Computed values

Q: What does DFT (r2SCAN) give for aluminogermanate sodalite Al3Ge3INa4O12?
A: The enthalpy of formation is -2.37 eV per atom.

Task: estimate the DFT (r2SCAN) result for a (100)-oriented PtSi3Th surface [I4mm, #107].
Answer: E_vac − EF 3.94 eV

Q: What does r2SCAN, from the optical spectrum give for O8Sb3Zn [P-42_1m, #113]?
A: The free-carrier plasma energy is 2.13 eV.

Task: estimate the r2SCAN+rVV10 result for CdHg2SSe2 [Cmc2_1, #36].
Answer: volume per atom 27.6 Å^3/atom